{"formula": "FrPbI3", "sg": "Pnma, #62", "xc": "r2SCAN+rVV10", "energy of formation [eV per atom]": -1.17}
{"formula": "FrCsSe2", "sg": "P-62m, #189", "xc": "DFT-r2SCAN", "energy of formation [eV per atom]": -1.11}
{"formula": "Tm4Nb2O11", "sg": "P1", "xc": "DFT-PBE", "energy of formation [eV per atom]": -3.26}
{"formula": "Sr2BeCrN4", "sg": "Cmc21, #36", "xc": "DFT-PBEsol", "energy of formation [eV per atom]": -1.02}
{"formula": "BaCa2F6", "sg": "Immm, #71", "xc": "DFT-HSE06", "energy of formation [eV per atom]": -4.02}
{"formula": "Cs3LiSn4", "sg": "Cmc21, #36", "xc": "DFT-r2SCAN", "energy of formation [eV per atom]": -0.40}
{"formula": "YMnSnO", "sg": "P21/m, #11", "xc": "DFT-r2SCAN", "energy of formation [eV per atom]": -1.71}
{"formula": "Li8Bi2O7", "sg": "Cm, #8", "xc": "DFT-PBEsol", "energy of formation [eV per atom]": -1.68}